With LDA, we obtain for the (010) face of Ca3YZr2N6 (calcium yttrium zirconium nitride) in No. 12 (10.0 Å thick film) a WF of 3.70 eV. Calculations on intermetallic MgFe4Rh5 (110) in No. 123 (8.4 Å thick film) with LDA yield a WF of 4.77 eV. Calculations on the (110) surface of Nb2WMo in P4/mmm (4.5 Å film) with PBEsol yield a WF of 4.51 eV. Calculations on the (110) surface of NbMoPd4 in Pmmm (9.0 Å film) with PBEsol yield a WF of 4.95 eV. Calculations on intermetallic La2Pd4InAl (10-10) in No. 164 (3.9 Å thick film) with MS1 (remark: doubtful) yield a WF of 3.03 eV. Calculations on the (110) surface of Au4Ag4Sn in I4/mmm (18.9 Å film) with HSE12s yield a WF of 4.34 eV. Calculations on intermetallic FeCo2Pt3Ni2 (110) in No. 99 (7.6 Å thick film) with PBEsol yield a WF of 5.20 eV. Calculations on a (100)-cut slab of intermetallic FeIr2Pt (thickness ~8 Å, Ru replacing the outermost Fe atoms) with PBEsol yield a WF of 5.50 eV.